First-principles data

| Compound | Space group | Case | Method | Remark | Result |
|---|---|---|---|---|---|
| 4H-SiC | - | Re atom occupying a Si lattice site, 4H polytype, charge +1, spin 1, on the quasi-cubic site of Si, about C3v symmetry, nucleus: C with 3 Si at 1.90 to 1.91 Å and 1 Re at 1.99 Å, 1.99 Å from the atom with the most spin | DFT-HSE06 | - | principal ¹³C hyperfine coupling constant of smallest magnitude -13.3 MHz; intermediate-magnitude principal value of the ¹³C hyperfine tensor -13.3 MHz; ¹³C hyperfine tensor eigenvalue with the largest absolute value -16.3 MHz; core spin-polarisation contribution to the ¹³C Fermi contact term -0.23 MHz |
| Ge(110) with a full H monolayer, one per outermost Ge, plus 4.4 adsorbed O per nm² | - | reaction H2O(g) → O(surface) + H2(g), 1.36 nm² surface cell | r²SCAN+rVV10 | this method missed its lab check on metals | avg. reaction energy, zero to current coverage -0.29 eV |
| interstitial H near the interface of h-BN on monolayer MoS2 | - | 0.5 Å into the h-BN from interface 1, bonded to 1 N at charge +1, bonded to 1 S at charge -1 | HSE06+D3(BJ) | one site in one model; includes a wider rearrangement of the stack; not converged with the cell's size; this method missed its lab check; includes rebonding | ΔQ (+1/-1) 4.0 amu^½ Å |
| gas-phase ion-pair formation e⁻ + Fe(CO)4(NCMe) → Fe(CO)3(NCMe)⁻ (rearranged) + CO⁺ + e⁻ | - | NCMe: acetonitrile | r²SCAN-D4//ωB97X-D3(BJ) | not checked against measurements; the double hybrid and the other functionals disagree | thermochemical onset at 0 K 13.23 eV |
| gaseous SiMe3(SMe) | - | name: (methanethiolato)trimethylsilane | G0W0@ωB97X-D3(BJ)//ωB97X-D3(BJ) | not checked against measurements | electron binding energy of occupied level 11, numbered downward from the highest with degenerate levels taken together 20.2 eV; electron binding energy of occupied level 12, numbered downward from the highest with degenerate levels taken together 22.2 eV; electron binding energy of occupied level 13, numbered downward from the highest with degenerate levels taken together 23.0 eV; electron binding energy of occupied level 14, numbered downward from the highest with degenerate levels taken together 24.0 eV |
| GeO2-covered Ge(001) | - | Ge atom (bonded to 3 Ge at 2.45 to 2.46 Å; 3.9 Å from the defect's centre; 0.8 Å into the Ge from the interface) at interstitial H (charge 0; spin moment 1 μB; 2.4 Å into the amorphous GeO2 from the interface) in a stack | DFT-HSE06 | one small model of the interface; the H stays a proton, with its electrons on the stack's own atoms | ground-state IAO charge of Ge 0.01 e |
| product complex of the gas-phase silylation Ni(EtCp)2 + SiH4 → Ni(EtCp)(SiH3) + EtCpH | - | triplet; EtCpH: 1-ethylcyclopentadiene | ωB97X-D3(BJ) | - | d(Ni–C) for the bond broken by the reaction 2.43 Å; Ni-C MBO (bond broken on reaction) 0.45; d(H–Si) for the bond broken by the reaction 2.65 Å; H-Si MBO (bond broken on reaction) 0.00; Ni-Si bond distance (bond that forms during the reaction) 2.34 Å; Mayer bond order of the Ni–Si bond formed in the reaction 0.91 |
| OH⁻ attack on a Si(OSiH3)F2-OSiH3 cluster representing SiO2 with Si–O bond rupture in aqueous medium | - | explicit solvation by 2 further H2O, 1 mol dm⁻³ etchant, by an associative mechanism | ωB97M-V/SMD//B3LYP-D4 | this method missed its lab check; the change with temperature is unreliable | effective activation Gibbs energy at 80 °C (maximum rise above the lowest preceding minimum, reactants included) 61.0 kJ mol⁻¹; decadic logarithm of the Eyring–Polanyi rate per bond in s⁻¹ at 80 °C with etchant at 1 mol dm⁻³ 3.8 |
| zinc-blende AlAs | F-43m, cubic | defect pair of an Al monovacancy and an interstitial H atom, ground-state structure at each charge state q | DFT-r2SCAN | not checked against measurements | P_min (q = -2, E_F at VBM), lowest principal value of the elastic dipole tensor P_ij (P > 0 for expansion) -3.7 eV; elastic dipole P_mid (intermediate eigenvalue, positive for outward expansion of the crystal), charge -2, E_F = VBM -1.3 eV; largest principal elastic dipole component, q = -2, Fermi level referenced to and set at the VBM (positive sign for lattice dilation) -1.3 eV |
| the reaction CH2CCH(CH2)O* + O* → CH2CH(O)CCH* + OH* on Ir(100) | - | - | harmonic transition-state theory on rev-vdW-DF2 | this method missed its lab check on barriers | log10 of the forward rate constant in site⁻¹ s⁻¹ at 200 °C and unit coverages 5.3; log10 of the forward rate constant in site⁻¹ s⁻¹ at 300 °C and unit coverages 6.6; log10 of the forward rate constant in site⁻¹ s⁻¹ at 400 °C and unit coverages 7.5; base-10 logarithm of the per-site reverse rate constant in s⁻¹ at 300 °C and unit coverages 3.6 |
| amorphous In-Ga-Zn-O (In:Ga:Zn = 1:3:2) | - | nearest metal to an H on metal at an O vacancy holding two H (charge 0) | r²SCAN ΔSCF | not checked against measurements; a learned potential made the glass; some sites aren't minima in HSE06; some sites include a lasting rearrangement of the glass | Ga 2p ⟨ΔE_b⟩ over 10 Ga sites (zero at the mean Ga binding energy of the film without defects) 0.06 eV; lowest Ga 2p binding energy shift among 10 Ga sites with respect to the Ga average in the defect-free film -0.38 eV; Ga 2p core-level binding energy shift relative to the Ga average in the defect-free film (maximum over 10 sites where the atom is Ga) 0.54 eV; 1-sigma scatter of the Ga 2p core-electron binding energy shift (ΔCEBE) across 10 sites where the atom concerned is gallium 0.29 eV |
| ZrN | Fm-3m, cubic | under uniaxial tension along [110], all other stress components relaxed | DFT-PBEsol | the same calculation in r2SCAN missed its lab check; in r2SCAN an instability sets in before the peak | ideal tensile strength σ_ideal at the first Cauchy stress maximum 49.4 GPa |
| gaseous CdO | - | name: cadmium monoxide | CCSD(T)//ωB97X-D3(BJ) | not checked against measurements; the neutral has a lower form; this method's vertical and adiabatic electronic energies are in an impossible order, so at least one is poor | EA_adiab 2.29 eV |
| ZrO2:Tb (Pca2₁, 12.5% cation-site substitution, 3.12% of O sites vacant for charge balance) | - | zero stress, one Zr28Tb4O62 special quasirandom structure (SQS) | DFT-r2SCAN | not checked against measurements; a more distorted form of the stress-free polar phase is lower | ⟨ε_∞⟩ 4.85 |
| β-Si3N4(0001) with 6.0 NH2 and 6.0 NH per nm² | - | band of the rock of CH3 bonded to N (the 2nd highest in wavenumber of 3 such; 2 modes per cell) at the reacting site before the step N-Hf(NH2)(NMe2)2* + NH3 → N-Hf(NH2)2(NMe2)* + HNMe2 (earlier: Hf(NMe2)4 binds at N-H and loses NMe2 as HNMe2, then NH3 replaces the grafted group's NMe2 with NH2, releasing HNMe2), 1.5 nm² cell | rev-vdW-DF2 | such values missed their lab check in r2SCAN+rVV10 | intensity-weighted mean harmonic frequency 1114 1/cm |
| monoclinic HfO2 | - | defect pair of an In atom occupying a Hf lattice site and a Nb atom occupying a Hf lattice site, M_tot = 1 μ_B at q = -1, M_tot = 2 μ_B at q = -2, metastable state at q = -1 | HISS + one-dimensional multiphonon theory with HSE06 coupling | the pair isn't bound at some charges; such values missed their lab check badly, and real capture can be far faster | electron capture cross-section σ_n at 300 K via direct multiphonon emission, defect charge q = -1 before capture 1.6e-17 cm² |
| amorphous Ga-Zn oxide (Ga:Zn = 5:1) | - | O atom (neighbours Ga at 1.84 Å (which has 4 O), Ga at 1.85 Å (5 O), Ga at 2.02 Å (4 O); 2.54 Å from the defect) at an O vacancy holding two H (charge 0; as two H on metals; the missing O was bonded to 2 Ga and 1 Zn; nearest metals Ga at 1.7 Å, Ga at 1.9 Å, Zn at 2.0 Å, Ga at 3.0 Å and Ga at 3.2 Å) | DFT-r2SCAN | such values missed their lab check; a learned potential made the glass | NQCC C_Q for ¹⁷O 5.27 MHz; quadrupolar asymmetry 0.15 |
| β-Ga2O3 | C2/m | Co on Ga's site, octahedral Ga site, neutral | r²SCAN + T-matrix | not checked against measurements | ν_res, lowest resonant scattering frequency of phonons, sharp or broad, from phase shifts 5.4 THz |
| diamond cubic Si | Fd-3m | Pt on Si's site next to interstitial C, net spin 1 μB at charge +1 and 0 μB at charge 0, in a metastable form at charge +1 | DFT-r2SCAN | the same atoms are lower as another defect; the spin is unsure | ΔQ (+1/0) 1.21 amu^½ Å; maximum atomic displacement between charge states +1 and 0 0.09 Å |
| wurtzite AlN | P63mc, hexagonal | defect pair of a Ga atom occupying an Al lattice site and a Li atom occupying an Al lattice site, charge -1, spin 1/2, about Cs symmetry, nucleus: N with 4 Al at 1.89 to 1.91 Å, 2.88 Å from the atom with the most spin, mean of 2 alike | DFT-HSE06 | - | ¹⁴N isotropic hyperfine coupling constant 3.88 MHz; dipolar hyperfine coupling T of ¹⁴N (A∥ = A_iso + 2T) 2.44 MHz; quadrupolar coupling constant C_Q for nitrogen-14 0.18 MHz; η_EFG 0.62; spin density integrated over the atom's Voronoi cell 0.042 electrons; site-projected net spin of s character (PAW sphere) 0.002 electrons |
| amorphous In-Ga-Zn-O (In:Ga:Zn = 3:2:1) | - | H atom (neighbours In at 1.84 Å (which has 5 O), In at 1.93 Å (5 O); nearest O at 2.47 and 2.53 Å) at interstitial H (charge -1; as H on metal; nearest metals In at 1.8 Å, In at 1.9 Å, Ga at 2.9 Å, Ga at 3.0 Å and Ga at 3.1 Å) | DFT-r2SCAN | such values missed their lab check, which had only other elements; a learned potential made the glass; usually not the lowest form at this charge; includes a lasting rearrangement of the glass | C_Q (e²qQ/h) of ²H 0.067 MHz; quadrupolar asymmetry 0.15 |
| amorphous ternary oxide containing indium and zinc in a mole ratio of 1 to 3 | - | Zn atom (bonded to 4 O at 1.95 to 2.18 Å), quenched sample no. 5, free of defects | HSE06 on r²SCAN geometries | such values missed their lab check; a learned potential made the glass | C_Q (e²qQ/h) of ⁶⁷Zn -25.5 MHz |
| alpha-quartz SiO2 | P3221, trigonal | defect pair of an Al atom occupying a Si lattice site and a S atom occupying an O lattice site, ground-state structure at each charge state q | DD-r²SCAN | not checked against measurements | P_min (q = -1, E_F at VBM), lowest principal value of the elastic dipole tensor P_ij (P > 0 for expansion) 3.0 eV; elastic dipole P_mid (intermediate eigenvalue, positive for outward expansion of the crystal), charge -1, E_F = VBM 5.3 eV; largest principal elastic dipole component, q = -1, Fermi level referenced to and set at the VBM (positive sign for lattice dilation) 12.5 eV |
| conversion of one adsorbed N2H4 to 2 adsorbed NH2 species on the ruthenium (0001) surface precovered by CH3 at an areal density of 5.9 per nm² | - | surface cell area 1.02 nm² | harmonic transition-state theory on rev-vdW-DF2 | this method missed its lab check on clean surfaces' barriers; any barrier to entering the layer is left out | log10 of the reactive sticking probability at 300 °C, assuming no blocking by the layer 0.0 |